r2SCAN+rVV10 run on HfNiP (Pnma), (010) surface, 7.3 Å film finished: γ_surf = 2.49 J m⁻²
DFT (r2SCAN) run on Ni8N (Fm-3m), (111) surface plane, 12.3 Å thick layer finished: γ_surf = 2.11 J m⁻²
EAM (force field) run on Au3Cu (P6_3/mmc), (10-11) surface plane, 10.1 Å thick layer finished: γ_surf = 1.49 J m⁻²
MS-PBEl run on TiCoAl (Cmcm), (100) surface plane, 7.7 Å thick layer (remark: doubtful: it includes the strain energy of another functional's geometry) finished: γ_surf = 2.18 J m⁻²
DFT (LDA) run on AgInBi (F-43m), (110) surface, 7.2 Å film (remark: doubtful: it includes the strain energy of another functional's geometry) finished: γ_surf = 0.61 J m⁻²
DFT-PBEsol run on Rb2CdF2Cl2 (I4/mmm), (100) surface plane, 9.1 Å thick layer finished: γ_surf = 0.26 J m⁻²
DFT (r2SCAN) run on MnNi3Ga2 (P-3m1), (10-10) surface plane, 3.5 Å thick layer finished: γ_surf = 1.86 J m⁻²
DFT (r2SCAN) run on AlSnO3 (P-31m), (11-20) surface plane, 5.0 Å thick layer finished: γ_surf = 1.05 J m⁻²
PET-OMat-S (machine-learned potential) run on Zn3SSeTe (Imm2), (100) surface, 6.0 Å film finished: γ_surf = 0.30 J m⁻²
hybrid DFT (HSE06) run on BaSn2Te3 (Pmc2_1), (110) surface plane, 4.1 Å thick layer finished: γ_surf = 0.20 J m⁻²
hybrid DFT (HSE06) run on BaAu2GeTe4 (I222), (010) surface plane, 15.9 Å thick layer finished: γ_surf = 0.10 J m⁻²
SCAN+rVV10 run on Rh3Sn (Pm-3m), (111) surface plane, 9.0 Å thick layer finished: γ_surf = 1.63 J m⁻²